Calculated properties

L10 FePt(101) slab [P4/mmm], outermost layer FePt, subsurface FePt / r2SCAN / direction-averaged surface stress (tensile positive): 3.2 N/m
Pr2Tl(010) slab [Pmmn], outermost layer Pr, subsurface Pr2Tl2 / r2SCAN / direction-averaged surface stress (tensile positive): 0.8 N/m